Computed values

Y$_{2}$CoGe$_{3}$ (Cm) was studied in r²SCAN, where its Ge-site bond distance averaged over the first neighbor shell equals 2.331 Å.
Within GGA-PBEsol, Co$_{2}$NiGe$_{3}$ (C2/m) is found to have a Ge-site bond distance averaged over the first neighbor shell of 2.687 Å.